Task: estimate the r2SCAN+rVV10 result for Pca2_1 Hf₀.₅Zr₀.₅O₂:(La,Al) with 6.25% La and 6.25% Al on the cation sublattice and 3.12% charge-compensating V_O on the O sublattice (fully relaxed Hf₁₄Zr₁₄La₂Al₂O₆₂ supercell, one special quasi-random structure) (remark: the polar phase is strongly distorted).
Answer: cell volume per cation 33.94 Å^3 and mean polar displacement of the anions from their fluorite sites 0.179 Å

Task: estimate the r2SCAN+rVV10 result for the reaction O-H* + benzaldehyde → O-(benzaldehyde·H)* on amorphous Al2O3 with 7.2 OH per nm² (1.11 nm² cell) (remark: not checked against measurements; one patch of a glass that a learned potential made; other bonds change too; the path is probably at a poor site; the slab has a lower form).
Answer: reaction energy to the adsorbed products relative to the separated reactants (annealed surface) -0.97 eV

Q: What does harmonic transition-state theory on rev-vdW-DF2 give for the reaction CH4* → CH3* + H* on Rh(111) precovered with 6.0 CH3 per nm² (1.01 nm² cell) (remark: this method missed its lab check on clean surfaces' barriers; the search may have missed a lower arrangement of the layer)?
A: The 200 °C forward rate constant, log10(k/s⁻¹) is 3.1, the 300 °C forward rate constant, log10(k/s⁻¹) is 4.3, the 400 °C forward rate constant, log10(k/s⁻¹) is 5.2, the log10 k_b (s⁻¹ per site, unit coverages) at 300 °C is 7.9 and the log10 of the reactive uptake coefficient at 300 °C, excluding site blocking by the layer is -6.7.

Task: estimate the DFT-HSE06 result for O-site H in monoclinic Ga₂O₃ (4i site, CN = 3 (Ga), d_avg = 1.87 Å, each μ equal to that of the pure element) (remark: not checked against measurements).
Answer: formation energy ΔE_f with the Fermi level at the center of the bandgap 2.96 eV, preferred defect charge q with the electron chemical potential at mid-gap 1 e and defect formation energy at the valence band maximum (q = +1) 0.85 eV

Q: What does DFT-r2SCAN give for F/RhAl(110), CsCl-type substrate, F coverage of 8.0 atoms/nm² after random deposition and anneal (averaged over 2 configurations, surface cell area 100 Å²) (remark: not checked against measurements; a wider cell would probably scatter more)?
A: The k∥-conserving fraction of electron reflection is 0.73 and the share of reflected electrons that change band is 0.17.

Q: What does r2SCAN+rVV10 give for one CO2 molecule in a-SiBCN (8 at.% H, Si₂₈B₂₄N₅₄C₈H₁₀ supercell) (site of lowest insertion energy in one supercell, nearest atom of the unperturbed glass 2.78 Å from its center, tightest contact O–H 2.41 Å) (remark: not checked against measurements; the glass is a bond-switching model; for the intact gas, which may also react with the glass)?
A: The solution energy (relative to the free gas, negative if bound) is -0.56 eV and the zero-point energy correction to the solution energy is 0.01 eV.

Q: What does optB88-vdW//rev-vdW-DF2 give for the reaction HF* + O* → OH* + F* on Mo(111) (remark: the same calculation in rev-vdW-DF2 missed its lab check)?
A: The activation energy relative to the separately adsorbed reactants is 0.20 eV.

Q: What does LAK ΔSCF on r2SCAN geometries give for the O atom (of those within 4 Å) whose 1s level changes most at an O vacancy (charge +2) in amorphous oxide with a metal composition of In:Ga:Zn = 1:3:2 (remark: not checked against measurements; a learned potential made the glass; without the cell's charged background, about 0.2 eV higher per unit of positive charge; some sites include a lasting rearrangement of the glass)?
A: The O 1s ⟨ΔE_b⟩ over 19 sites (zero at the mean O binding energy of the film without defects) is 0.33 eV, the XPS binding-energy shift of O 1s from the oxygen average in the defect-free film (lowest value among 19 sites) is -0.68 eV, the O 1s core-level binding energy shift relative to the O average in the defect-free film (maximum over 19 sites) is 0.94 eV, the relative O 1s binding energy (O mean in the defect-free film set to zero), mean across the 5 sites with 2 Ga + 1 Zn coordination is -0.01 eV, the mean O 1s core-level binding-energy shift over the 3 sites bonded to 3 Ga (relative to the O mean in the defect-free film) is 0.46 eV and the relative O 1s binding energy (O mean in the defect-free film set to zero), mean across the 3 sites with 1 In + 2 Ga coordination is 0.52 eV.

Task: estimate the LAK result for spinel NiCo₂S₄ (structure optimized with r2SCAN).
Answer: ρ₀ × λ, isotropic constant electron mean free path 20.3 ×10⁻¹⁶ Ω m²

Task: estimate the r2SCAN+rVV10 result for an S atom (in Cl2HHfS; bonded to H and Hf; accepting an H bond from O) of the adsorbed product of the step O-HfCl3* + H2S → O-HfCl2(SH)* + HCl (earlier: HfCl4 binds at O-H and loses Cl as HCl) on α-cristobalite SiO2(101) with 4.9 single silanols per nm² (coverage 0.61 per nm²) (remark: the product may have lower forms).
Answer: bond distance R(S–H) 1.34 Å, bond distance R(S–Hf) 2.48 Å, H···A contact length of the accepted hydrogen bond (D = O) 2.23 Å and height h above the top non-H atom of the adsorbate-free slab 1.8 Å

Task: estimate the rev-vdW-DF2 result for CH₃F/C54-TiSi₂(001), clean surface (adsorbed without dissociation, 0.64/nm²) (remark: the thin slab distorts; the surface is metastable, as it has a lower form).
Answer: shortest F-Ti bond length between adsorbate and surface 2.21 Å

Q: What does DFT-HSE06 give for Nb on a lattice site in cubic diamond (C) (lowest-energy configuration for each charge state)?
A: The isotropic elastic dipole in charge state -1 with the Fermi level at the VBM (positive for lattice expansion) is 45.0 eV.

Q: What does scalar-relativistic MP2 give for an isolated neutral Rb–Bi atom pair (zero of energy at infinitely separated atoms, lowest electronic state obtained) (remark: not checked against measurements; lacks spin-orbit coupling, which matters here)?
A: The interatomic potential at 1.8 Å is 15.39 eV, the interatomic potential at 2 Å is 7.730 eV, the interatomic potential at 2.2 Å is 3.947 eV, the interatomic potential at 2.4 Å is 2.105 eV, the interatomic potential at 2.6 Å is 0.821 eV and the interatomic potential at 2.8 Å is 0.062 eV.

Task: estimate the DFT-r2SCAN result for near-interface W_Ga plus H in an a-HfO₂/a-InGaZnO₄ stack (2.8 Å into the a-InGaZnO₄ from interface 1) (remark: one site in one model; includes a wider rearrangement of the stack; an unsure charge correction; not checked against measurements).
Answer: energy change on passivation, atoms exchanged with H₂ molecules, Fermi level at midgap of amorphous InGaZnO₄ (negative if exothermic) -2.26 eV

Q: What does r2SCAN+rVV10 on rescaled rev-vdW-DF2 geometries give for Ge in place of one Si atom 0.6 Å below the Si-terminated hexagonal MoSi2(10-11) surface (remark: the same calculation in rev-vdW-DF2 missed its lab check on pure metals)?
A: The reaction energy ΔE for host + Ge(s) → Ge-substituted host + Si(s) is -0.03 eV and the E_seg (vs. equivalent site 4.5 Å deep, negative when this site is preferred) is -0.69 eV.

Q: What does ωB97M-V/SMD//B3LYP-D4 with no outer waters and a literature proton hydration energy give for [Mn(C₃H₄N₂)(H₂O)₅]2+ = [Mn(C₃H₄N₂)(OH)(H₂O)₄]+ + H+ (aqueous) (ligand, in any protonation state: pyrazole) (remark: this method missed its lab check; the method's mean absolute error on like measurements is 4.1 log units)?
A: The dissociation constant (pKa, 25 °C) is 8.8 and the standard Gibbs energy of reaction (Δ_rG°) at 25 °C is 50.2 kJ mol⁻¹.